First-principles data

crystal & symmetry & system & functional & remark & result \\
\hline
RbLi2YCl6 & R-3 & on the lattice of RbLi2BiCl6 & WC & - & calculated smallest direct gap 5.331 eV \\
IrCu$_{11}$ intermetallic & C2/m & - & BLYP & - & density of states within about 0.4 eV of the Fermi level 0.386 states/eV per atom \\
Ta$_3$Co$_2$ intermetallic & I4/mmm & - & MACE-MPA-0 (machine-learned potential) & - & volume 15.1 Å³/atom \\
Ca$_4$Ni$_4$Al intermetallic & C2/m & (010) in-plane biaxial strain of +0.75% & SevenNet-0 (machine-learned potential) & - & volume 20.8 Å³/atom \\
AuNbS3 & P21/m & - & r²SCAN+D3(BJ) & - & onset of strong absorption (10 per μm) 1.389 eV; reflectance at 589 nm 34.74 %; refractive index at 589 nm 3.399; extinction coefficient at 589 nm 1.218; refractive index at 193 nm 1.691; extinction coefficient at 193 nm 2.020 \\
silver manganese indium telluride AgMnInTe$_3$ & Cm & ↑↑↓ spin order & DFT (LDA) & - & largest spin moment on one atom 4.029 μB; energy relative to the parallel start -67.23 meV per Mn atom \\
F2 H4 Ni1 O2 & C2/m & - & MS-PBEl & - & largest spin moment on one atom 1.750 μB; median energy of the optical transitions 14.31 eV \\
potassium lithium zinc sulfide KLiZnS$_2$ & I-4m2 & - & SCAN+rVV10 & - & volume 19.9 Å³/atom \\
C6FI2N3O6 & C2 & - & r²SCAN+D3(BJ) & - & volume 16.2 Å³/atom \\
C1 F5 N1 S2 & P-1 & - & GLLB-SC & doubtful & mean electron effective mass 7.91 m_e \\
scandium indium gallium nitride Sc$_9$In$_2$GaN$_3$ & P-3m1 & - & PET-OMat-S (machine-learned potential) & without LO-TO splitting & highest zone-center phonon frequency 483 cm-1 \\
Ta$_2$VPd$_9$ intermetallic & P4/mmm & - & DFT (r2SCAN) & - & density 12.48 g/cm³; mean distance to the nearest neighbour 2.728 Å; lattice constant a 3.936 Å; lattice constant c 11.77 Å; mean distance from the V site to its 12 nearest neighbours 2.802 Å \\
B1 Ga2 In1 Sb4 & P-4m2 & - & MACE-MPA-0 (machine-learned potential) & without LO-TO splitting & highest zone-center phonon frequency 390 cm-1 \\
Hg4 Pb1 Se1 Te4 & Imm2 & - & r²SCAN+rVV10 & - & formation energy -0.17 eV/atom \\
Cd4SSeTe2 & Fmm2 & - & Stillinger-Weber (force field) & - & volume 29.9 Å³/atom \\
lithium neptunium sulfide Li$_3$NpS$_4$ & Fmmm & - & DFT (PBEsol) & - & density of states within about 0.4 eV of the Fermi level 0.574 states/eV per atom; spin polarisation near the Fermi level 99.75 %; shear modulus (Hill average) 27.81 GPa; Young's modulus (Hill average) 70.33 GPa; Poisson's ratio (Hill average) 0.265; longitudinal speed of sound in a polycrystal 4.398 km/s \\
C1 Ge2 Si1 & R-3m & under 0.5 GPa & r²SCAN+rVV10 & - & change in volume -0.551 % \\
Au3 Bi1 Na2 Rb1 Sb1 & R3m & - & AM05 & doubtful: it includes the strain energy of another functional's geometry & formation energy -0.32 eV/atom \\
C26H16O2 & P21/c & +2% biaxial strain in the (010) plane & OFR2 & - & calculated smallest direct gap 1.902 eV \\
IrCo$_4$Al$_2$ intermetallic & R3m & - & MACE-MPA-0 (machine-learned potential) & - & shear modulus (Hill average) 82.37 GPa; Young's modulus (Hill average) 214.4 GPa; elastic constant C11 302.1 GPa; elastic constant C12 122.7 GPa; elastic constant C13 108.3 GPa; elastic constant C33 335.1 GPa \\
C8H8BrNO2 & P21 & +6.75% shear strain between [100] and [010] & rVV10 & doubtful: the cell isn't fully relaxed & mean electron effective mass 4.67 m_e \\
Hf1 S3 Se1 Sn1 & Cm & -1.6% strain applied along the [010] axis & DFT (LDA) & - & density of states within about 0.2 eV of the Fermi level 0.168 states/eV per atom \\
Nb2CoAl4 & Cm & - & hybrid DFT (HSE06) & - & formation energy -0.33 eV/atom \\
WRh$_2$Al$_3$ intermetallic & P4/mmm & - & hybrid DFT (HSE06) & - & density of states within about 0.2 eV of the Fermi level 0.342 states/eV per atom \\